Computed values

Lu2W3O12 [C2/c]
functional: HSE06 hybrid DFT
optical permittivity ε_opt: 3.81
refractive index n: 1.95
optical anisotropy Δn: 0.042
sub-bandgap reflectance: 0.104
electronic polarizability: 25.5 Å³ per formula unit

type-II clathrate Ge [Fd-3m]
functional: r2SCAN meta-GGA
optical permittivity ε_opt: 11.6
phonon contribution to the static permittivity: 0.01
refractive index n: 3.40
optical anisotropy Δn: 0.000
sub-bandgap reflectance: 0.298
electronic polarizability: 4.85 Å³ per formula unit
measured: Ge (amorphous): refractive index = 4 (long-wavelength limit); Ge (diamond, Fd-3m): electronic permittivity = 16.2

AgCu2F5 [Cmcm]
functional: HSE06 hybrid DFT
optical permittivity ε_opt: 2.63
refractive index n: 1.62
optical anisotropy Δn: 0.105
sub-bandgap reflectance: 0.056
electronic polarizability: 8.57 Å³ per formula unit

Sr3MnSnO7 [I4mm]
functional: r²SCAN+U and PBEsol+U
remark: has imaginary modes
optical permittivity ε_opt: 6.28
refractive index n: 2.51
optical anisotropy Δn: 0.396
sub-bandgap reflectance: 0.184
electronic polarizability: 24.1 Å³ per formula unit
maximum polar LO phonon wavenumber: 853 cm^-1

Ba2CrWO6 [I4/mmm]
functional: r²SCAN+U and HSE06
optical permittivity ε_opt: 4.81
phonon contribution to the static permittivity: 19.3
refractive index n: 2.19
optical anisotropy Δn: 0.101
sub-bandgap reflectance: 0.140
electronic polarizability: 18.5 Å³ per formula unit

BiGaHfO5 [C2/c]
functional: r2SCAN meta-GGA
remark: has imaginary modes
optical permittivity ε_opt: 4.94
refractive index n: 2.22
optical anisotropy Δn: 0.128
sub-bandgap reflectance: 0.144
electronic polarizability: 14.7 Å³ per formula unit
maximum polar LO phonon wavenumber: 737 cm^-1

MgAl2Te4 [I-42m]
functional: HSE06 hybrid DFT
optical permittivity ε_opt: 6.33
refractive index n: 2.52
optical anisotropy Δn: 0.071
sub-bandgap reflectance: 0.186
electronic polarizability: 34.2 Å³ per formula unit

MnPF [P-1]
functional: HSE06 hybrid DFT
optical permittivity ε_opt: 8.67
refractive index n: 2.94
optical anisotropy Δn: 1.883
sub-bandgap reflectance: 0.243
electronic polarizability: 8.22 Å³ per formula unit

BaAg4Cu3F12 [Im-3]
functional: HSE06 hybrid DFT
optical permittivity ε_opt: 2.63
refractive index n: 1.62
optical anisotropy Δn: 0.000
sub-bandgap reflectance: 0.056
electronic polarizability: 25.1 Å³ per formula unit

Cs2Sn2O3 [Pnma]
functional: HSE06 hybrid DFT
optical permittivity ε_opt: 3.70
refractive index n: 1.92
optical anisotropy Δn: 0.109
sub-bandgap reflectance: 0.100
electronic polarizability: 20.7 Å³ per formula unit

Ce2Fe2O3S2 [I4/mmm]
functional: HSE06 hybrid DFT
optical permittivity ε_opt: 5.93
refractive index n: 2.44
optical anisotropy Δn: 0.141
sub-bandgap reflectance: 0.175
electronic polarizability: 20.5 Å³ per formula unit

thallium jarosite (TlFe3(SO4)2(OH)6)
functional: r²SCAN+U and HSE06
optical permittivity ε_opt: 3.31
phonon contribution to the static permittivity: 6.66
refractive index n: 1.82
optical anisotropy Δn: 0.048
sub-bandgap reflectance: 0.085
electronic polarizability: 28.7 Å³ per formula unit